| compound | symmetry | case | method | remark | result | experiment |
|---|---|---|---|---|---|---|
| stishovite (silica) | #136 | (100) facet, 8.4 Å film | BKS (force field) | - | surface energy 3.04 J/m² | SiO2 (amorphous): mean surface energy 0.26 J/m² (siloxane (Si-O-Si) surface) |
| Al3Th | #194 | neutral aluminum vacancy, 24-atom cell | DFT (PBEsol) | - | density of states within about 0.4 eV of the Fermi level 0.488 states/eV per atom | - |
| Al2InAs3 | #119 | (100) facet, 4.1 Å film | revPBE | - | electron affinity 3.39 eV | - |
| AlCu3 | #59 | - | DFT (PBE) | - | volume 12.5 Å³ per atom | - |
| CoS2 | Pa-3 | - | rSCAN | - | density of states within about 0.4 eV of the Fermi level 0.328 states/eV per atom; spin polarisation near the Fermi level 91.99 %; largest spin moment on one atom 0.944 μB | ordered moment 0.882 μB (pyrite type, single crystal, for Co, 20 K, unpolarised neutron diffraction) |
| NiClBr | R3m | sheet, 1 layer | PBE+D3(BJ) | - | calculated band gap 0.91 eV | - |
| Al2B3As3P2 | #8 | - | PET-MAD-S 1.6+D3(BJ) (machine-learned potential) | - | shear modulus (Hill average) 75.86 GPa; Young's modulus (Hill average) 183.1 GPa; highest zone-centre vibration of the computed cell 700.5 cm⁻¹; energy of mixing from Al2B3P5 and Al2B3As5 in the Cm structure 28.31 meV/atom; Poisson's ratio (Hill average) 0.207; Vickers hardness (empirical estimate) 11.45 GPa | - |
| Ga2TeSe | P-3m1 | sheet, 3 layers | PET-OMat-S+D3(BJ) (machine-learned potential) | - | cleavage energy 0.31 J/m² | - |
| AlGa2N2P | #8 | - | WC | - | energy of formation -0.56 eV per atom | - |
| ordered InSb0.75As0.25 | #215 | neutral arsenic vacancy, 32-atom cell | DFT (PBE) | - | mean outward shift of the defect site's first shell of neighbours 0.054 Å; largest shift of a host atom 0.677 Å | - |
| silver (Ag) | #225 | (001) facet, 4.1 Å film | DFT (r2SCAN) | - | surface energy 1.03 J/m² | Ag (Fm-3m): mean surface energy 1.14 J/m² (crystal-vapor) |
| SnGeO4 | Cmmm | (010) surface, 16.4 Å film | WC | doubtful: it includes the strain energy of another functional's geometry | surface energy 1.12 J/m² | - |
| marcasite-type ruthenium diarsenide | - | - | r2SCAN+rVV10 | doubtful | calculated widest gap near the Fermi level 0.658 eV; calculated gap between filled and empty levels 0.658 eV | band gap 0.8 eV |
| lanthanum yttrium oxide (LaYO3) | #155 | (10-10) facet, 6.9 Å film | r2SCAN+D3(BJ)-ATM | - | ionization potential 4.58 eV | - |
| WThB4 | #65 | - | DFT (r2SCAN) | - | density of states within about 0.4 eV of the Fermi level 0.301 states/eV per atom | - |
| Fe2P-type barium chloride | - | - | DFT (PBEsol) | - | lattice constant a 7.991 Å; lattice constant c 4.587 Å; density 4.089 g/cm³; mean distance to the nearest neighbour 3.113 Å; shortest distance between two atoms 3.020 Å | a = 8.113, c = 4.675 Å (hexagonal); BaCl2 (α, Pnma): density 3.86 g/cm³ |
| dicobalt carbide (Co2C) | #58 | - | WC | - | density of states within about 0.4 eV of the Fermi level 0.858 states/eV per atom | - |
| orthorhombic palladium disulfide | - | (010) facet, 8.4 Å film | DFT (PBE) | doubtful: it includes the strain energy of another functional's geometry | surface energy 0.53 J/m² | - |
| Sn5SiGe6 | #157 | - | GFN1-xTB (tight binding) | - | shear modulus (Hill average) 25.67 GPa; Young's modulus (Hill average) 68.38 GPa; highest zone-centre vibration of the computed cell 343.9 cm⁻¹; energy of mixing from SiGe and SnGe in the P63mc structure -24.30 meV/atom; Poisson's ratio (Hill average) 0.332; Vickers hardness (empirical estimate) 3.877 GPa | - |
| ordered Zr0.25Ti0.75N | #166 | (11-20) facet, 6.1 Å film | DFT (r2SCAN) | - | work function 3.01 eV | - |
| Ag3Al4 | C2/m | - | MACE-MPA-0 (machine-learned potential) | without LO-TO splitting | top optical phonon 267 cm⁻¹ | - |
| LaTe | - | (001) film, about 10 Å thick, with Y for the outermost La | WC | - | work function 3.13 eV | - |
| ordered Hf0.5Ti0.5O2 | #11 | (010) facet, 7.3 Å film | hybrid DFT (HSE06) | - | ionization potential 8.44 eV | - |
| CoFe3B2 | #42 | neutral antisite cobalt on the iron sublattice (next to 4 B, 4 Co and 7 Fe), 36-atom cell, from the pure elements | DFT (PBE) | - | defect formation energy 0.08 eV | - |